1. rhombohedral Ti2Nb2CrN5 (R-3m), R-3m chemical order, 14% hetero-pairs: HISS maximum site-projected spin moment 2.483 μ_B
2. trigonal SrMnWO6 (P312): BEEF-vdW (remark: doubtful) electron effective mass m* 5.33 mₑ
3. monoclinic CoPSe (cobalt phosphoselenide) (P21/c): DFT-HSE06 shortest bond length from P to its first coordination sphere 2.213 Å, maximum first-shell P–neighbour separation r_max 2.306 Å
4. cubic Laves phase ZrMo2: DFT-PBEsol K0 203 GPa; vs experimental value: bulk modulus 200.4 GPa
5. La2Hf2O5Se2 (I4/mmm): HSE03 theoretical E_gap 2.59 eV
6. rhombohedral COTe (R3m), at a pressure of 0.5 GPa: optB88-vdW atomic volume 25.3 Å³ per atom
7. hexagonal TlBi2 (P6/mmm): SevenNet-0 (machine-learned potential) E_f -0.04 eV atom⁻¹
8. orthorhombic NbPd6Cu (Amm2): DFT-HSE06 (remark: doubtful: it includes the strain energy of another functional's geometry) E_f -0.40 eV atom⁻¹
9. orthorhombic GaAlPAs (Pmm2), biaxially strained by +0.75% in the (100) plane: DFT-PBEsol maximum first-shell Ga–neighbour separation r_max 2.450 Å, strain along the (100) plane normal -0.430 %
10. rhombohedral PtCo3Ga4 (R3): LAK magnetic moment 0.44 μB/atom
11. trigonal NiPtO4 (P-3m1), uniaxial strain ∥ [0001]: -1%: r²SCAN+rVV10 theoretical E_gap 0.36 eV
12. trigonal AlSiO3 (P-31m), uniaxial strain ∥ [1-100]: +1%: DFT-HSE06 theoretical minimum direct band gap 7.092 eV, harmonic mean of the directional hole effective masses 0.790 mₑ, strain energy Es 1.089 meV atom⁻¹, σ (uniaxial, tension positive) 3.236 GPa
13. cubic SnFe3 (Pm-3m): DFT-PBEsol density 9.076 g cm⁻³, mean nearest-neighbour distance 2.646 Å, cell length a 3.741 Å, avg. NN distance at the Fe site (12 neighbors) 2.646 Å
14. tetragonal CuAlTe2 (copper aluminum telluride) (P42/m): DFT-r2SCAN harmonic mean of the directional hole effective masses 0.773 mₑ, Voigt–Reuss–Hill shear modulus 5.28 GPa, VRH Young's modulus 13.52 GPa, second-order elastic constant C11 16.53 GPa, second-order elastic constant C12 8.97 GPa
15. tetragonal LaYLu2O6 (P4/mmm): DFT-PBEsol harmonic mean of the directional hole effective masses 0.792 mₑ
16. rhombohedral ScIr2Ga4 (R-3m): DFT-PBEsol atomic volume 15.8 Å³ per atom